DFT results

Compound  Symmetry  System  Theory  Remark  Result
one Ti atom on a free-standing pristine MoTe₂ monolayer with the trigonal prismatic 1H structure  -  -  r2SCAN+rVV10  not checked against measurements; assumes that the spin changes freely  barrier to pass through the sheet from its deepest site 3.32 eV
isolated system of one neutral calcium atom and one neutral zinc atom  -  lowest-energy state found, with respect to the isolated atoms  scalar-relativistic MP2  not checked against measurements  interaction energy (0.2 Å apart) 11117.6 eV; interaction energy (0.25 Å apart) 6788.5 eV; interaction energy (0.35 Å apart) 2964.6 eV; interaction energy (0.4 Å apart) 2108.7 eV; interaction energy (0.45 Å apart) 1547.6 eV; interaction energy (0.5 Å apart) 1119.6 eV
cubic Y2O3  Ia-3  F on O's site next to interstitial H, in its lowest form at each charge  DFT (r2SCAN)  not checked against measurements  relaxation volume (charge -1, Fermi level at the valence band top) 6.0 Å³; relaxation volume (charge -1, Fermi level at the conduction band bottom) 1.7 Å³
the fourth transition state in the aqueous cleavage of the Si-O bond of Si(OH)F2-OSi(OH)3 (a cluster model of SiO2) by HF2⁻ with NH4⁺  -  3 further explicit waters, etchant at 1 mol/L, its parts already together, associative path; at this point: Si-O breaks  B3LYP-D4/C-PCM  -  Si-O distance (bond to the leaving group) 2.458 Å; magnitude of the imaginary frequency 47 cm-1
zinc blende aluminum monophosphide  F4̄3m, No. 216  Zr_Al, defect charge of +1  r2SCAN + T-matrix  not checked against measurements; the defect's scattering is probably a little low; a weak resonance can come from the cell's size  resonant phonon-scattering frequency 2.5 THz
transition state of the gas-phase protolysis Ir(EtCp)(chd) + HI → Ir(chd)I + EtCpH  -  singlet path; EtCpH: 1-ethylcyclopentadiene, chd: 1,3-cyclohexadiene  ωB97X-D3(BJ)  -  H-C distance (forming bond) 1.16 Å; H-C Mayer bond order (forming bond) 0.76
rock salt magnesium monoxide  -  diffusion of interstitial As, path: the lowest for long-range travel, charge +3  DFT-PBEsol  not checked against measurements  lowest principal value of the saddle's elastic dipole less the ground state's orientation average (positive if it expands the crystal) -8.3 eV; middle principal value of the saddle's elastic dipole less the ground state's orientation average (positive if it expands the crystal) 7.4 eV; highest principal value of the saddle's elastic dipole less the ground state's orientation average (positive if it expands the crystal) 13.2 eV
a-InGaZnO₄ cooled at a rate of 3 × 10¹² K/s  -  O atom (bonded to 2 In and 1 Ga; to 3 In and 1 Ga without the defect; 3.06 Å from the defect) at interstitial H (charge +1; as a hydroxyl; nearest metals Ga at 2.4 Å, In at 2.6 Å, Zn at 2.7 Å, Zn at 2.7 Å and Ga at 2.9 Å)  DFT (r2SCAN)  not checked against measurements; a learned potential made the glass; without the cell's charged background, about 0.2 eV higher per unit of positive charge; with the core hole its sign may differ  initial-state O 1s binding-energy shift (relative to its element's mean in the defect-free film) -0.03 eV; initial-state O 1s binding-energy shift (relative to the same atom without the defect) -0.88 eV
the gas-phase dissociative ionization e⁻ + ScCl2(OiPr) → ScCl2 + OiPr⁺ (rearranged) + 2 e⁻  -  -  ωB97M-V//ωB97X-D3(BJ)  not checked against measurements  thermochemical threshold energy at 0 K 10.63 eV
tetragonal dititanium nitride  P4₂/mnm, No. 136  Ni_N, rich limits from the elemental reference phases or the onset of spontaneous vacancy formation, neglecting secondary compound phases  PBEsol on r2SCAN geometries  not checked against measurements  solution energy (Ti-rich, Ni from bulk Ni) 1.98 eV; solution energy (N-rich, Ni from bulk Ni) 6.40 eV
gaseous TaMe3  -  -  PBE0-D3(BJ)  a ground state's spin is unsure  energy of the triplet relative to the singlet -2.1 kJ/mol
polar orthorhombic (Pca21) ZrO2 with Gd on 6.25% of the cation sites and compensating vacancies on 1.56% of the O sites  -  (111) film at -1% biaxial strain, one quasi-random Zr30Gd2O63 cell, uniform polarization reversal with the polar and spacer layers swapping roles  DFT (r2SCAN)  the same calculation in r2SCAN+rVV10 missed its lab check; real films switch at far lower fields  intrinsic coercive field from the path's steepest slope (forward) 4.9 MV/cm; intrinsic coercive field from the path's steepest slope (backward) 4.2 MV/cm
hexagonal Co₆HfGe₆  P6/mmm, No. 191  r2SCAN-optimized geometry  r2SCAN with spin–orbit coupling + Boltzmann transport with a constant mean free path  not checked against measurements  transverse orbital magnetoresistance Δρ/ρ (averaged over three axes, with field times mean free path at 100 T nm) 1.7 %; transverse orbital magnetoresistance Δρ/ρ (averaged over three axes, with field times mean free path at 1000 T nm) 45 %; longitudinal orbital magnetoresistance Δρ/ρ (averaged over three axes, with field times mean free path at 100 T nm) 0.56 %; longitudinal orbital magnetoresistance Δρ/ρ (averaged over three axes, with field times mean free path at 1000 T nm) 14 %
dissociative (e,2e) ionization of gas-phase W(NH₂)₃ to NH₂⁺ and neutral W(NH₂)₂  -  -  PBE0-D3(BJ)//ωB97X-D3(BJ)  not checked against measurements; a ground state's spin is unsure  thermochemical threshold energy at 0 K 15.18 eV
a single N adatom on Cu(110)  -  -  RPBE  not checked against measurements  adsorption energy from the free atom (negative if bound) -3.712 eV
clean Ru(0001) surface after uptake of 4.0 H atoms/nm²  -  reaction 1/2 H2(g) → H(surface), periodic surface cell, 0.76 nm² in area  rev-vdW-DF2//r2SCAN+rVV10  r2SCAN+rVV10 missed its lab check  mean reaction energy (from zero up to this coverage) -0.61 eV; mean reaction energy (from 1.3 per nm² up to this coverage) -0.62 eV
amorphous Ga2O3  -  O atom (neighbours Ga at 1.83 Å (which has 3 O), Ga at 1.89 Å (3 O), Ga at 2.01 Å (6 O); 2.16 Å from the defect) at an O vacancy holding one H (charge 0; as H on metal; the missing O was bonded to 3 Ga; nearest metals Ga at 1.4 Å, Ga at 1.8 Å, Ga at 2.6 Å, Ga at 3.4 Å and Ga at 3.5 Å)  LAK on r2SCAN geometries  not checked against measurements; a learned potential made the glass; this form is never the stable one in HSE06  isotropic ¹⁷O hyperfine coupling -45.8 MHz; principal ¹⁷O hyperfine value (smallest in size) -32.6 MHz; principal ¹⁷O hyperfine value (middle in size) -32.8 MHz; principal ¹⁷O hyperfine value (largest in size) -72.1 MHz
hexagonal titanium  P6₃/mmc, No. 194  rhenium on a titanium site at an I2-type (0001) stacking fault  PBEsol on r2SCAN geometries  not checked against measurements; a lower structure may be missing  segregation energy (on the site nearest the fault plane, negative if bound) -0.124 eV
second transition state in the aqueous cleavage of the Si-N bond of Si(NH2)3-NHSiH3 (a cluster model of silicon nitride) by water (helped by acetic acid)  -  3 further explicit waters, etchant at 1 mol/L, associative path; at this point: H transfer  ωB97M-V/SMD//B3LYP-D4  -  Si-N Wiberg bond order (bond to the leaving group) 0.71; intrinsic atomic orbital charge on the central Si 1.71 e; intrinsic atomic orbital charge on the leaving N -1.17 e
bare tungsten(110)  -  reaction [CH3S]* + HfCl4 → Cl* + [CH3S]HfCl3 at a full inhibitor layer of methanethiol (bound by MeSH → CH3S* + ½ H2; 8.1 per nm²), less one molecule per cell,, lateral cell area 1.48 nm², under 10 Pa of gas  transition-state theory on r2SCAN+rVV10  not checked against measurements; a lower path may exist; the reference layer relaxed to a lower form; with estimated vibrations  log10 of the net rate per site in s⁻¹, ignoring competing reactions (150 °C) -11.0; log10 of the net rate per site in s⁻¹, ignoring competing reactions (250 °C) -9.2; log10 of the net rate per site in s⁻¹, ignoring competing reactions (350 °C) -7.9
Ca/O co-substituted wurtzite AlN (8.33% of cation sites Ca, 8.33% of anion sites O)  -  zero external stress, random alloy modelled by one Al₄₄Ca₄N₄₄O₄ SQS  hybrid DFT (HSE06)  -  longitudinal sound speed along c at open circuit 10.35 km/s
a-Si₃N₄ (NH₂ areal density = 4.3 nm⁻², NH areal density = 4.3 nm⁻²)  -  etch step (*N)2(*NH)Si(NH2) + HF(g) + NH3(g) → (*N)2(*NH)SiF + NH3(g) + NH3(g) (HF replacing NH2, with NH3 as the proton's relay), four-coordinate Si site, Si-N = 1.71/1.71/1.81/1.85 Å in the initial state, 1.71 Å bond dissociates, 1.16 nm² periodic cell  HSE06-D3(BJ)//r2SCAN+rVV10  its edge-sharing tetrahedra may be unusually reactive; one patch of a glass that a learned potential made; one site of one small amorphous model; the surface is metastable, as it has a lower form  theoretical gap of the thin slab with its surface states (after the step, with any gaseous product gone) 4.68 eV; highest occupied level of the slab (after the step, with any gaseous product gone, relative to vacuum) -5.50 eV; lowest unoccupied level of the slab (after the step, with any gaseous product gone, relative to vacuum) -0.82 eV
gas-phase reaction YI3 + H2O → YI2(OH) + HI  -  -  r2SCAN-D4//PBE0-D3(BJ)  not checked against measurements; the saddle lies below the separated products; the reactants first form a complex; the barrier from the reactants' complex may be much higher  activation enthalpy at 298 K (one step, from separated reactants) -24.3 kJ/mol
H₂O* + Cl* → HCl* + OH* over Rh(111) at an Cl precoverage of 6.0 per nm²  -  slab area 1.01 × 10⁻¹⁴ cm² per cell  rev-vdW-DF2  not checked against measurements  reaction energy (each species adsorbed separately) 1.27 eV